When the etch step *Ga + *NH2 + HCl(g) → *Ga-Cl + NH3(g) (HCl turning NH2 into NH3; once the site has reacted with 1 HCl) on GaN(10-10) with each topmost Ga capped by one NH$_{2}$ and each topmost N by one H (0.99 nm² cell) is calculated with r²SCAN+rVV10 (remark: includes the relief of any strain from the step before; other bonds change too), the length of the new Ga-Cl bond in the product is 2.34 Å.